[transition-state theory on r2SCAN+rVV10] amorphous SiO2 with 4.1 OH per nm², reaction [C5H13O2Si]* + Mo(PhEt)2 → [C5H13O2Si]Mo(PhEt)* + PhEt (Mo(PhEt)2 = bis(ethylbenzene)molybdenum) at a full inhibitor layer of trimethoxy(propyl)silane (bound by Si(nPr)(OMe)3 + H* → SiC5H13O2* + CH4O; 2.8 per nm²), 1.45 nm² cell, gas at 10 Pa (remark: not checked against measurements; from a constrained structure, not a true saddle; one patch of a glass that a learned potential made; the slab has a lower form; with estimated vibrations): log10 of the net rate per site in s⁻¹, ignoring competing reactions (150 °C) = -29.3, log10 of the net rate per site in s⁻¹, ignoring competing reactions (250 °C) = -24.0, log10 of the net rate per site in s⁻¹, ignoring competing reactions (350 °C) = -20.5